{"compound": "SmSnBi(130)", "space_group": "Cmcm", "method": "r²SCAN+rVV10", "work function φ [eV]": 3.93}
{"compound": "TaFeGe", "space_group": "Pnma", "system": "(210) surface", "method": "DFT-r2SCAN", "work function φ [eV]": 4.59}
{"compound": "Bi5S7(201)", "space_group": "C2/m", "method": "r²SCAN+rVV10", "work function φ [eV]": 3.97}
{"compound": "Hf3Zr2Si4", "space_group": "P41212", "system": "(101) surface", "method": "DFT-r2SCAN", "work function φ [eV]": 4.43}
{"compound": "C40 CrSi2(0001)", "system": "spin-unpolarized", "method": "DFT-PBEsol", "work function φ [eV]": 4.32, "lab value": "CrSi2 (P6222): work function 3.78 eV"}
{"compound": "Ta4BeAl", "space_group": "P4/mcc", "system": "(112) surface", "method": "DFT-r2SCAN", "work function φ [eV]": 4.10}
{"compound": "MnNiAs", "space_group": "Pnma", "system": "(101) surface", "method": "DFT-r2SCAN", "work function φ [eV]": 4.08}
{"compound": "Bi2O2(BO3)", "space_group": "Cmc21", "system": "(110)-oriented surface", "method": "DFT-r2SCAN", "work function φ [eV]": 5.18}
{"compound": "NbAs(110)", "space_group": "I41md", "method": "DFT-r2SCAN", "work function φ [eV]": 3.97}
{"compound": "CaNiIn4(100)", "space_group": "Cmcm", "system": "spin-unpolarized", "method": "DFT-r2SCAN", "work function φ [eV]": 4.04}
{"compound": "ordered Hf0.125Zr0.875(11-22)", "space_group": "P-6m2", "method": "DFT-r2SCAN", "work function φ [eV]": 3.32}
{"compound": "Ti3ON3(310)", "space_group": "I-43m", "method": "DFT-r2SCAN", "work function φ [eV]": 3.77}